Br1 Cl1 Pt1, freestanding sheet, double layer, interlayer rotation 180°, Br–Br eclipsed across the interface; PBE+D3(BJ) (remark: doubtful); work function: 5.22 eV
In1 Sb1 Te3, freestanding sheet, bilayer, parallel stacking, Te over Sb; PBE+D3(BJ) (remark: doubtful); work function: 4.62 eV
Nb1 O1 S1, freestanding sheet, bilayer, one layer rotated by 180°, O directly above S; PBE+D3(BJ) (remark: doubtful); work function: 5.99 eV
GeSb2Se4, sheet, two layers, turned 180°, Se over Sb; rev-vdW-DF2 (remark: doubtful); work function: 4.71 eV
Cl1 Y1, freestanding sheet, bilayer, one layer rotated by 180°, Cl directly above Y; PBE+D3(BJ); work function: 4.77 eV
YInCl2, sheet, two layers, turned 180°, Cl over Y; LDA (remark: doubtful); work function: 4.81 eV
TaS2, sheet; r²SCAN; work function: 6.05 eV
S1 Se1 Ti1, freestanding sheet, double layer, interlayer rotation 180°, Se–Se eclipsed across the interface; LDA (remark: doubtful); work function: 5.70 eV